Q: What does ωB97X-D3(BJ) give for the gas-phase ligand exchange Ni(acac)2 + HCOOH → Ni(HCOO)(acac) + acacH (Hacac: acetylacetone (enol), acac: acetylacetonate) (remark: a ground state's spin is unsure)?
A: The new Ni–O bond length in the first product is 2.04 angstrom, the Mayer bond order (MBO) of the newly formed Ni–O bond in the first product is 0.96 and the first product's Hirshfeld charge on nickel is 0.47 e.

Q: What does ωB97X-D3(BJ) give for the gas-phase protolysis Ni(CH2CHCH2)Cp + CH3CH(CH3)OH → Ni(CH3CH(CH3)O)Cp + CH3CHCH2?
A: The new Ni–O bond length in the first product is 1.75 angstrom, the Mayer bond order (MBO) of the newly formed Ni–O bond in the first product is 0.98, the first product's Hirshfeld charge on nickel is 0.30 e, the newly formed H–C bond distance in product 2 is 1.10 angstrom and the second-product Mayer bond order for the newly created H–C bond is 0.96.

Task: estimate the ωB97X-D3(BJ) result for the gas-phase protolysis Ni(CH2CHCH2)Cp + CH3C(O)OH → Ni(CH3C(O)O)Cp + CH3CHCH2.
Answer: new Ni–O bond length in the first product 2.04 angstrom, Mayer bond order (MBO) of the newly formed Ni–O bond in the first product 0.99, first product's Hirshfeld charge on nickel 0.32 e, newly formed H–C bond distance in product 2 1.10 angstrom and second-product Mayer bond order for the newly created H–C bond 0.96